AbC CaB-stacked HfSSe on HfSe2, with HfSSe ordered S-Hf-Se from the bottom, anion positions in capital letters, lowest plane first, strained to remove the lattice mismatch
functional: optB86b-vdW
remark: not checked against measurements; sensitive to the choice of valence shells
total energy referenced to the AbC AbC stacking order: 79.79 meV per unit cell
vertical separation between the closest atomic planes of neighboring layers: 3.565 Å

gaseous WCl5(NMe3), name: pentachloro(trimethylamine)tungsten
functional: PBE0-D3(BJ)//ωB97X-D3(BJ)
remark: not checked against measurements
vertical IP: 8.01 eV
AIE: 7.86 eV
vertical electron affinity: 2.84 eV
electron affinity E(optimized neutral) − E(optimized anion): 3.12 eV
anion VDE: 3.31 eV

AlN(0001) surface with three F atoms per four surface Al atoms, surface F atom (bonded to Al; level with the adsorbate-free surface's top heavy atom; one of 5 alike) beside intact adsorbed WF6, at a coverage of 1.00/nm²
functional: HSE06 ΔSCF on r²SCAN+rVV10 geometries
remark: its lab check passed, but had no case like this; the slab has an unscreened polarization field; the slab's own field lowers the top's lines by roughly 0.55 eV against the substrate's; a bond of the surface opens
E_B(F 1s) (adsorbate-free surface E_vac = 0, calibrated to one experimental line): 690.09 eV

GaAs, pair made of Sn substituting for Ga and As on the Ga site, charge 0, spin 1/2, about Cs symmetry, nucleus: As with 4 Ga at 2.44 to 2.45 Å, 5.56 Å from the atom with the most spin
functional: HSE06 hybrid DFT
⁷⁵As NQCC: -13.4 MHz
electric field gradient asymmetry parameter: 0.32
N↑ − N↓ in the atom's Voronoi cell: 0.014 electrons
atomic s spin population ρ_s (PAW sphere): 0.002 electrons
site-projected net spin of p character (PAW sphere): 0.006 electrons

cassiterite (SnO2), Ca substituting for Sn, lowest-energy configuration for each charge state
functional: HSE06 hybrid DFT
remark: not checked against measurements
relaxation volume ΔV_rel of the -1 charge state, Fermi energy at the valence band edge: 12.5 Å³
Ω_rel for q = -1 with E_F at the conduction-band minimum: 3.7 Å³

amorphous oxide of In and Zn in the atomic ratio 5:1, O atom (bonded to 3 In at 2.05 to 2.21 Å), sample 7, generated by quenching, no defect introduced
functional: LAK on r²SCAN geometries
remark: such values missed their lab check; a learned potential made the glass
oxygen-17 quadrupolar coupling C_Q: 3.06 MHz

Ga/InAs(110) (single adatom, bare surface)
functional: transition-state theory on rev-vdW-DF2 with r²SCAN+rVV10's prefactor
remark: the same calculation in r2SCAN+rVV10 missed its lab check on barriers
surface-diffusion hop rate per path, second-lowest-barrier direction, 25 °C: 14000 s⁻¹
surface-diffusion hop rate per path, second-lowest-barrier direction, 100 °C: 600000 s⁻¹
surface-diffusion hop rate per path, second-lowest-barrier direction, 250 °C: 4.3e+07 s⁻¹
surface-diffusion hop rate per path, second-lowest-barrier direction, 400 °C: 4.6e+08 s⁻¹

Si dangling bond (backed by three O) with added F near the interface of SiO2 on Si0.5Ge0.5(001) strained to Si, in the amorphous SiO2, 3.2 Å away from interface 2
functional: r2SCAN meta-GGA
remark: one site in one model; the site was built around H, so may be tight; a lower structure may be missing; not checked against measurements
binding energy of F relative to an interstitial F 5.3 Å into the amorphous SiO2, E_F at the valence-band maximum of Si0.5Ge0.5 (positive = bound): 3.58 eV
F binding energy, E_F at the center of the Si0.5Ge0.5 band gap, reference interstitial F 5.3 Å into amorphous SiO2, positive when bound: 3.37 eV
binding energy of F relative to an interstitial F 5.3 Å into the amorphous SiO2, E_F at the conduction-band minimum of Si0.5Ge0.5 (positive = bound): 3.16 eV

amorphous phase of In-Ga-Zn-O with 1:1:4 cation stoichiometry, O atom (bonded to 1 In, 1 Ga and 1 Zn; 3.62 Å from the defect) at an O vacancy holding one H (charge -1; as H on metal; the missing O was bonded to 1 In and 2 Zn; nearest metals Zn at 1.6 Å, Zn at 1.8 Å, In at 1.8 Å, In at 2.8 Å and Zn at 2.8 Å)
functional: r2SCAN meta-GGA
remark: such values missed their lab check; a learned potential made the glass; metals trap two of the electrons, and in HSE06 such forms are almost never as stable as charge +1; the sign means little, as η is near 1
oxygen-17 quadrupolar coupling C_Q: 4.52 MHz
quadrupolar asymmetry parameter η_Q: 0.95

α-cristobalite SiO2(101) slab bearing 4.9 single silanols (≡Si-OH) per square nanometer of surface, band of the Si-O stretch of OH bonded to Si (mixed with the motion of the slab's own bonds; 2 modes per cell) at the reacting site before the step O-SiH2I* + H2O → O-SiH2(OH)* + HI (earlier: SiH2I2 binds at O-H and loses I as HI), cell area 1.6 nm²
functional: GGA-PBEsol
mean bond distance of the stretching bonds: 1.635 Å

IrAl [Pm-3m], vacancy-mediated migration of Pd, occupying the Ir lattice site, associated with a missing Ir atom
functional: r2SCAN meta-GGA
Bader charge of Pd in the lowest-energy configuration: -1.41 e
μ(Pd) in the lowest-energy state: 0 μ_B
defect relaxation volume in the ground state: -3.8 Å³
minimum Pd-Al distance in the ground state: 2.59 Å
minimum Pd-Ir distance in the ground state: 3.00 Å

Ti2N [P42/mnm], B at an interstitial site, B in its ground-state site, adjacent to 6 Ti and 2 N, alpha-rhombohedral boron as the reference state
functional: r2SCAN meta-GGA
remark: not checked against measurements
solution energy without ZPE correction: 0.56 eV